## Li5Mn4O10 (P1)
r2SCAN+U results
crystal density: 4.10 g/cm3
energy above the lowest-energy combination of other phases: 18 meV per atom